DFT results

crystal & space group & system & theory & remark & result \\
\hline
barium calcium beryllium antimonide BaCaBeSb$_2$ & Cmc2$_1$, #36 & (100) biaxial strain, ε = -1.6% & r2SCAN & - & E$_{strain}$ 3.594 meV atom⁻¹; average in-plane normal stress (+ tensile, − compressive) -1.220 GPa \\
strontium titanium tin oxide Sr$_3$Ti$_2$SnO$_9$ & P$\bar{3}$m1, #164 & -3.6% axial strain along [11$\bar{2}$0] at fixed cross-section & rigid-ion Morse (force field) & - & E$_{strain}$ 16.43 meV atom⁻¹; axial stress under uniaxial loading (tensile positive) -12.19 GPa \\
hafnium zirconium platinum sulfide HfZrPtS$_6$ & P3m1, #156 & (0001) biaxial strain, ε = +1.5% & rVV10 & - & E$_{strain}$ 5.085 meV atom⁻¹; average in-plane normal stress (+ tensile, − compressive) 2.456 GPa \\
n = 3 Ruddlesden–Popper Sr$_4$Ti$_3$O$_{10}$ & - & (001) biaxial strain, ε = +0.5% & PBEsol & - & E$_{strain}$ 0.632 meV atom⁻¹; average in-plane normal stress (+ tensile, − compressive) 1.612 GPa \\
scandium indium aluminum nitride Sc$_2$InAlN$_4$ & P4mm, #99 & +2.25% (001) biaxial strain, out-of-plane dimension fixed & PET-OMat-S (machine-learned potential) & - & E$_{strain}$ 14.21 meV atom⁻¹; average in-plane normal stress (+ tensile, − compressive) 8.418 GPa \\
tungsten hydride WH & P6$_3$/mmc, #194 & (0001) biaxial strain, ε = -4.5% & MACE-MPA-0 (machine-learned potential) & - & E$_{strain}$ 40.61 meV atom⁻¹; average in-plane normal stress (+ tensile, − compressive) -16.04 GPa \\
indium gallium aluminum antimonide InGa$_2$AlSb$_4$ & Amm2, #38 & (100) biaxial strain, ε = -2% & PBEsol & - & E$_{strain}$ 7.588 meV atom⁻¹; average in-plane normal stress (+ tensile, − compressive) -2.041 GPa \\
Cd2SnSiAs4 & I-42m & +1.2% uniaxial strain along [100] & HSE12s & - & E$_{strain}$ 0.613 meV atom⁻¹; axial stress under uniaxial loading (tensile positive) 0.635 GPa \\
strontium aluminum niobium oxide Sr$_2$AlNbO$_6$ & I4/m, #87 & uniaxial strain ∥ [110]: +1.2% & r2SCAN & doubtful & E$_{strain}$ 1.292 meV atom⁻¹; axial stress under uniaxial loading (tensile positive) 2.876 GPa \\
Si2CSn & Fmm2 & +3% biaxial strain in the (010) plane, other dimensions held & BEEF-vdW & - & E$_{strain}$ 21.94 meV atom⁻¹; average in-plane normal stress (+ tensile, − compressive) 5.754 GPa \\
indium gallium oxide InGaO$_3$ & Cmc2$_1$, #36 & uniaxial strain ∥ [100]: -1.5% & MACE-MPA-0+D3(BJ) (machine-learned potential) & - & E$_{strain}$ 1.635 meV atom⁻¹; axial stress under uniaxial loading (tensile positive) -2.735 GPa \\
potassium lanthanum titanium oxide KLaTi$_2$O$_6$ & C2/m, #12 & uniaxial strain ∥ [010]: +2% & r2SCAN+D3(BJ)-ATM & - & E$_{strain}$ 3.221 meV atom⁻¹; axial stress under uniaxial loading (tensile positive) 3.071 GPa \\